bare amorphous InGaZnO4, surface Ga atom (bonded to 3 O, and to C of the adsorbate; 1.0 Å below the adsorbate-free surface's top heavy atom) beside reacted AlEt3 (split into C4H10Al (on O) and C2H5 (on Ga)), coverage 0.86 per nm² by r2SCAN ΔSCF on r2SCAN+rVV10 geometries (remark: its lab check passed, but had no case like this; one small patch, and a learned potential made the glass; its calibration, in a metal, may not carry over; other products may be lower) => Ga 2p3/2 binding energy (referenced to the vacuum level of the adsorbate-free surface, calibrated to one measured line) 1123.10 eV
SiHCH2CHCH2* → CH2CHCH2* + SiH* over the Si-terminated (011) facet of RhSi (MnP-type structure, b < a < c) by rev-vdW-DF2 => C–Si distance in the transition state, breaking bond 2.56 angstrom, ν‡ (magnitude of the imaginary frequency, fixed slab) 84 cm⁻¹, net Bader charge of the adsorbate at the transition state 0.00 e, zero-point energy correction to the forward activation energy -0.03 eV
tetragonal P42/nmc Hf0.5Zr0.5O2 with Mg substituting 3.12% of the cation sites and charge-compensating vacancies on 1.56% of the O sites, polar-phase (001) in-plane lattice, ε_∥ = -1%, this phase in its lowest-energy epitaxial orientation, single quasirandom Zr16Hf15MgO63 supercell by r2SCAN+rVV10 (remark: not checked against measurements) => theoretical E_g (counting any defect levels) 4.60 eV
α-cristobalite SiO2(101) surface with 4.9 single silanol groups per nm², S atom (in a molecule with no bond to the surface; bonded to H and C; accepting an H bond from O) of intact adsorbed BuSH, adsorbed at a surface density of 0.61 × 10¹⁴ per cm² by r2SCAN+rVV10 => S–H bond length 1.34 angstrom, S–C bond length 1.83 angstrom, r(H···A) as hydrogen-bond acceptor from O–H 2.47 angstrom, Δz above the uppermost heavy atom of the adsorbate-free surface 1.2 angstrom
isolated neutral Cr–Ba atom pair, spin treatment: unrestricted, state: lowest found by scalar-relativistic r2SCAN => twice the total spin projection (2S_z) at 0.3 Å 0.00, twice the total spin projection (2S_z) at 0.35 Å 0.00, twice the total spin projection (2S_z) at 0.45 Å 0.00, twice the total spin projection (2S_z) at 0.5 Å 0.00, twice the total spin projection (2S_z) at 0.6 Å 0.00, twice the total spin projection (2S_z) at 0.7 Å 0.00
gas-phase ion-pair formation e⁻ + AlCl2(StBu) → AlCl2⁻ + StBu⁺ (rearranged) + e⁻ by B2GP-PLYP-D3(BJ)//ωB97X-D3(BJ) (remark: not checked against measurements) => thermodynamic threshold (T = 0 K) 7.93 eV
organosilicate glass (SiCOH) with CH2 as a quarter of its bridges (modelled as Si32C16O48H32), reaction Si-O + HF → Si-F + H-O of one molecule with one Si-O bond, at one 1.62 Å bond picked as typical, with the attacked Si bonded to 4 O, and the leaving O to 2 Si at an angle of 144° to the bond by r2SCAN+rVV10 (remark: this method missed its lab check on reaction energies; the glass is a bond-switching model) => ΔG of reaction at 25 °C, 1 bar per gas 0.69 eV, ΔG of reaction at 400 °C, 1 bar per gas 1.26 eV, ΔG of reaction at 900 °C, 1 bar per gas 2.01 eV
non-crystalline In–Ga–Zn oxide with [In]:[Ga]:[Zn] = 1:2:1, Ga atom (bonded to 4 O at 1.82 to 1.94 Å), sample 1, generated by quenching, no defect introduced by HSE06 on r2SCAN geometries (remark: such values missed their lab check; a learned potential made the glass; the sign means little, as η is near 1) => nuclear quadrupole coupling constant C_Q of ⁷¹Ga 23.7 MHz
bare W(110) surface, Mo atom (bonded to 6 F) of intact adsorbed MoF6, adsorbed at a surface density of 0.88 × 10¹⁴ per cm² by PBEsol ΔSCF on r2SCAN+rVV10 geometries (remark: its lab check passed, but had no case like this; partly dissociated, with a bond stretched by over 18%; its calibration, in a metal, may not carry over; at best metastable, as a reacted form is lower; about the mean of a spin-split line; less sure for a transition metal in a compound) => Mo 3d5/2 XPS peak position on a Fermi-referenced binding-energy scale calibrated with one measured line 229.72 eV
gas-phase reaction [Ga(NHtBu)3]2 → 2 Ga(NHtBu)3 by ωB97M-V//PBE0-D3(BJ) (remark: not checked against measurements) => heat of dissociation at 298 K 171.7 kJ/mol, Gibbs free energy of reaction at 298 K and 1 bar 98 kJ/mol, Gibbs free energy of reaction at 500 K and 1 bar 46 kJ/mol, Gibbs free energy of reaction at 700 K and 1 bar -5 kJ/mol
loss of one Br atom from adsorbed SiBr2I2 to the surface, forming SiBrI2* and Br*, on Si-terminated Mo3Si(110) by rev-vdW-DF2 (remark: this method missed its lab check; no saddle, and the path may rise further) => proposed-path barrier height above the adsorbed initial state 0.24 eV, highest energy on the proposed pathway, relative to the vapour-phase reactant -2.10 eV
Σ9 (114)[1-10] symmetric tilt grain boundary in bcc Mo, loading along the GB normal at 0 K, no Poisson relaxation, 36-site bicrystal cell, narrowest dimension 4.5 Å, GB separation 14 Å, cutoff 450 eV, strain from clean bicrystal length L_0, σ > 0 in tension by r²SCAN (remark: not fully relaxed) => normal stress σ at a strain of 12.75% 15.8 GPa, normal stress σ at a strain of 13.5% 19.1 GPa, normal stress σ at a strain of 15% 14.6 GPa